Simulation summary

Within HSE06 hybrid DFT, Lu2VBiO8 (space group I-4) (remark: doubtful: the cell and its end members may not have kept one structure) is found to have a mixing energy relative to LuVO4 and LuBiO4 in the I41/a structure of 22.71 meV/atom.